r2SCAN predicts that spinel trinickel tetrasulfide has a F_vib including zero-point energy at 50 K of 47 meV atom⁻¹, a F_vib including zero-point energy at 100 K of 46 meV atom⁻¹, a F_vib including zero-point energy at 200 K of 35 meV atom⁻¹, a F_vib including zero-point energy at 298 K of 15 meV atom⁻¹, a F_vib including zero-point energy at 600 K of -86 meV atom⁻¹ and a F_vib including zero-point energy at 1000 K of -278 meV atom⁻¹. r2SCAN predicts that Ba2LaF6 in Immm has a F_vib including zero-point energy at 50 K of 34 meV atom⁻¹, a F_vib including zero-point energy at 100 K of 30 meV atom⁻¹, a F_vib including zero-point energy at 200 K of 13 meV atom⁻¹, a F_vib including zero-point energy at 298 K of -15 meV atom⁻¹, a F_vib including zero-point energy at 600 K of -144 meV atom⁻¹ and a F_vib including zero-point energy at 1000 K of -373 meV atom⁻¹. r2SCAN+U predicts that TiHfF6 in R-3m has a F_vib including zero-point energy at 50 K of 47 meV atom⁻¹, a F_vib including zero-point energy at 100 K of 44 meV atom⁻¹, a F_vib including zero-point energy at 200 K of 28 meV atom⁻¹, a F_vib including zero-point energy at 298 K of 4 meV atom⁻¹, a F_vib including zero-point energy at 600 K of -112 meV atom⁻¹ and a F_vib including zero-point energy at 1000 K of -322 meV atom⁻¹. r2SCAN predicts that YSbF8 in P21/m has a F_vib including zero-point energy at 50 K of 55 meV atom⁻¹, a F_vib including zero-point energy at 100 K of 53 meV atom⁻¹, a F_vib including zero-point energy at 200 K of 41 meV atom⁻¹, a F_vib including zero-point energy at 298 K of 20 meV atom⁻¹, a F_vib including zero-point energy at 600 K of -82 meV atom⁻¹ and a F_vib including zero-point energy at 1000 K of -273 meV atom⁻¹. r2SCAN+rVV10 predicts that Rb2P2S6 in Immm has a F_vib including zero-point energy at 50 K of 42 meV atom⁻¹, a F_vib including zero-point energy at 100 K of 37 meV atom⁻¹, a F_vib including zero-point energy at 200 K of 17 meV atom⁻¹, a F_vib including zero-point energy at 298 K of -13 meV atom⁻¹, a F_vib including zero-point energy at 600 K of -144 meV atom⁻¹ and a F_vib including zero-point energy at 1000 K of -376 meV atom⁻¹. r2SCAN+U predicts that VCrGa2O6 in R3 has a F_vib including zero-point energy at 50 K of 73 meV atom⁻¹, a F_vib including zero-point energy at 100 K of 72 meV atom⁻¹, a F_vib including zero-point energy at 200 K of 66 meV atom⁻¹, a F_vib including zero-point energy at 298 K of 53 meV atom⁻¹, a F_vib including zero-point energy at 600 K of -21 meV atom⁻¹ and a F_vib including zero-point energy at 1000 K of -175 meV atom⁻¹. r2SCAN+rVV10 gives mercury(I) tungstate (Hg2WO4) in C2/c a F_vib including zero-point energy at 50 K of 56 meV atom⁻¹, a F_vib including zero-point energy at 100 K of 51 meV atom⁻¹, a F_vib including zero-point energy at 200 K of 34 meV atom⁻¹, a F_vib including zero-point energy at 298 K of 8 meV atom⁻¹, a F_vib including zero-point energy at 600 K of -109 meV atom⁻¹ and a F_vib including zero-point energy at 1000 K of -320 meV atom⁻¹. r2SCAN predicts that Pd2La5O12 in C2/m has a F_vib including zero-point energy at 50 K of 56 meV atom⁻¹, a F_vib including zero-point energy at 100 K of 54 meV atom⁻¹, a F_vib including zero-point energy at 200 K of 43 meV atom⁻¹, a F_vib including zero-point energy at 298 K of 24 meV atom⁻¹, a F_vib including zero-point energy at 600 K of -72 meV atom⁻¹ and a F_vib including zero-point energy at 1000 K of -256 meV atom⁻¹. r2SCAN gives PtZrSi in Pnma a F_vib including zero-point energy at 50 K of 38 meV atom⁻¹, a F_vib including zero-point energy at 100 K of 35 meV atom⁻¹, a F_vib including zero-point energy at 200 K of 20 meV atom⁻¹, a F_vib including zero-point energy at 298 K of -6 meV atom⁻¹, a F_vib including zero-point energy at 600 K of -127 meV atom⁻¹ and a F_vib including zero-point energy at 1000 K of -346 meV atom⁻¹. r2SCAN+U predicts that WVO4 in P-1 has a F_vib including zero-point energy at 50 K of 71 meV atom⁻¹, a F_vib including zero-point energy at 100 K of 70 meV atom⁻¹, a F_vib including zero-point energy at 200 K of 63 meV atom⁻¹, a F_vib including zero-point energy at 298 K of 49 meV atom⁻¹, a F_vib including zero-point energy at 600 K of -28 meV atom⁻¹ and a F_vib including zero-point energy at 1000 K of -187 meV atom⁻¹. r2SCAN predicts that YLa2SbO7 in Imma has a F_vib including zero-point energy at 50 K of 59 meV atom⁻¹, a F_vib including zero-point energy at 100 K of 57 meV atom⁻¹, a F_vib including zero-point energy at 200 K of 46 meV atom⁻¹, a F_vib including zero-point energy at 298 K of 27 meV atom⁻¹, a F_vib including zero-point energy at 600 K of -68 meV atom⁻¹ and a F_vib including zero-point energy at 1000 K of -251 meV atom⁻¹. r2SCAN predicts that IrPTe in P213 has a F_vib including zero-point energy at 50 K of 41 meV atom⁻¹, a F_vib including zero-point energy at 100 K of 39 meV atom⁻¹, a F_vib including zero-point energy at 200 K of 25 meV atom⁻¹, a F_vib including zero-point energy at 298 K of 2 meV atom⁻¹, a F_vib including zero-point energy at 600 K of -112 meV atom⁻¹ and a F_vib including zero-point energy at 1000 K of -321 meV atom⁻¹.